r2SCAN+rVV10 gives Au6In2Sn in C2/m (remark: doubtful: it includes the strain energy of another functional's geometry) an E_f of -0.13 eV atom⁻¹.